crystal, symmetry, method, result
RbSiH₅, Ima2, r²SCAN, mh* (∥ b) 1.2 m₀; hole effective mass along the a axis 1.3 m₀; mh* (∥ c) 1.5 m₀
BaScTe2F, P4/mmm, r2SCAN+rVV10, basal-plane hole effective mass 0.52 m₀; mh* (∥ c) 0.20 m₀